DFT results

HSE06 run on ordered Rb0.5Cs0.5AgAuP (space group C2) (remark: doubtful: it includes the strain energy of another functional's geometry) finished: energy of mixing from RbCsAu4P2 and RbCsAg4P2 in the I-4m2 structure = -3.458 meV/atom